Computed values

Crystal, System, Functional, Remark, E_kin of the remaining atoms at the final time step (315 fs) [eV], Increase in potential energy at the end of the 315 fs run [eV], "Energy transferred to the surrounding solid, modelled by damping, over the full 315 fs trajectory [eV]"
rearranged configuration of F- and NH-bearing amorphous Si3N4, "one impact of a neutral 50 eV Ar atom, incidence at 30° to the normal, projectile path 0.63 Å from N 1.0 Å under the surface top and 1.27 Å from H 0.8 Å under the surface top, 0 K slab", r2SCAN molecular dynamics, "the slab is thin for this impact; one trajectory, not a mean; a learned potential made the glass", 7.63, 18.18, 22.01